Calculated properties

crystal & case & method & remark & ΔG⦵ at 25 °C [kJ/mol] \\
\hline
aqueous conversion of [Cu(C10H12N2O8)(H2O)]³⁻ (distorted trigonal bipyramidal, singlet, ligand bound by 2 amine N and 2 carboxyl O) to [Cu(C10H12N2O8)]³⁻ (trigonal bipyramidal, singlet, ligand bound by 2 amine N and 3 carboxyl O) & balanced by liquid water; ligand, in any protonation state: ethylenediaminetetraacetate & ωB97M-V/SMD//B3LYP-D4 with no outer waters & not checked against measurements & -6.0 \\
the aqueous conversion of [Ag(NH2OH)2(H2O)]⁺ (T-shaped, singlet, ligand bound by 2 amine N, protonated at O on N ×2) to [Ag(NH2OH)2]⁺ (linear, singlet, ligand bound by 2 amine N, protonated at O on N ×2) & balanced by liquid water; ligand, in any protonation state: hydroxylamine & LC-ωPBE-D3(BJ)/SMD//B3LYP-D4 with no outer waters & not checked against measurements & -5.3 \\
aqueous conversion of [Co(H3SiO4)2(H2O)4] (octahedral, quartet, ligand bound by 2 O, protonated at O ×6) to [Co(H3SiO4)2(H2O)3] (trigonal bipyramidal, quartet, ligand bound by 2 O, protonated at O ×6) & balanced by liquid water; ligand, in any protonation state: silicate & r2SCAN-D4/SMD//B3LYP-D4 with no outer waters & not checked against measurements & 2.6 \\
aqueous conversion of [Zr(C2H5O7P2)(OH)(H2O)4] (dodecahedral, singlet, ligand bound by 3 phosphoryl O, protonated at alcohol O and phosphoryl O) to [Zr(C2H5O7P2)(OH)(H2O)3] (pentagonal bipyramidal, singlet, ligand bound by 3 phosphoryl O, protonated at alcohol O and phosphoryl O) & balanced by liquid water; ligand, in any protonation state: 1-hydroxyethane-1,1-diphosphonate & LC-ωPBE-D3(BJ)/SMD//B3LYP-D4 with no outer waters & not checked against measurements & -8.7 \\
aqueous conversion of [Cu(H2PO4)(H2O)5]⁺ (octahedral, doublet, ligand bound by 1 phosphoryl O, protonated at phosphoryl O ×2) to [Cu(H2PO4)(H2O)4]⁺ (square pyramidal, doublet, ligand bound by 1 phosphoryl O, protonated at phosphoryl O ×2) & balanced by liquid water; ligand, in any protonation state: phosphate & ωB97M-V/SMD//B3LYP-D4 with no outer waters & not checked against measurements & 0.6 \\
aqueous conversion of [Zn(SO3)(H2O)5] (octahedral, singlet, ligand bound by 1 O) to [Zn(SO3)(H2O)3] (square pyramidal, singlet, ligand bound by 2 O) & balanced by liquid water; ligand, in any protonation state: sulfite & ωB97M-V/SMD//B3LYP-D4 with no outer waters & not checked against measurements & 4.2 \\
aqueous conversion of [Sb(C2H3O2)(OH)2(H2O)] (seesaw, singlet, ligand bound by 1 carboxyl O) to [Sb(C2H3O2)(OH)2] (trigonal pyramidal, singlet, ligand bound by 1 carboxyl O) & balanced by liquid water; ligand, in any protonation state: acetate & r2SCAN-D4/SMD//B3LYP-D4 with no outer waters & not checked against measurements & -6.0 \\
aqueous conversion of [Mg(C6H5O7)(H2O)3]⁻ (octahedral, singlet, ligand bound by 1 alcohol OH and 2 carboxyl O, protonated at coordinated alcohol O) to [Mg(C6H5O7)(H2O)2]⁻ (square pyramidal, singlet, ligand bound by 1 alcohol OH and 2 carboxyl O, protonated at coordinated alcohol O) & balanced by liquid water; ligand, in any protonation state: citrate & ωB97M-V/SMD//B3LYP-D4 with no outer waters & not checked against measurements & 17.5 \\
aqueous conversion of [La(NH2OH)(H2O)7]³⁺ (dodecahedral, singlet, ligand bound by 1 O on N, protonated at amine N) to [La(NH2OH)(H2O)7]³⁺ (square antiprismatic, singlet, ligand bound by 1 amine N, protonated at O on N) & ligand, in any protonation state: hydroxylamine & LC-ωPBE-D3(BJ)/SMD//B3LYP-D4 with no outer waters & not checked against measurements & 11.8 \\
the aqueous conversion of [Co(C6H5O3)(H2O)4]⁺ (octahedral, quartet, ligand bound by 1 carbonyl O and 1 phenolic O) to [Co(C6H5O3)(H2O)3]⁺ (trigonal bipyramidal, quartet, ligand bound by 1 carbonyl O and 1 phenolic O) & balanced by liquid water; ligand, in any protonation state: maltolate & PBE0-D3(BJ)/SMD//B3LYP-D4 with no outer waters & not checked against measurements & 6.9 \\
aqueous conversion of [In(C3H5O3)(H2O)4]²⁺ (octahedral, singlet, ligand bound by 1 alcohol OH and 1 carboxyl O, protonated at coordinated alcohol O) to [In(C3H5O3)(H2O)5]²⁺ (pentagonal bipyramidal, singlet, ligand bound by 2 carboxyl O, protonated at alcohol O) & balanced by liquid water; ligand, in any protonation state: L-lactate & ωB97M-V/SMD//B3LYP-D4 with no outer waters & not checked against measurements & -1.9 \\
aqueous conversion of [Cu(C2H3N3)(H2O)2]⁺ (distorted T-shaped, singlet, ligand bound by 1 ring N, protonated at ring N) to [Cu(C2H3N3)(H2O)]⁺ (linear, singlet, ligand bound by 1 ring N, protonated at ring N) & balanced by liquid water; ligand, in any protonation state: 1,2,4-triazole & PBE0-D3(BJ)/SMD//B3LYP-D4 with no outer waters & not checked against measurements & -2.9 \\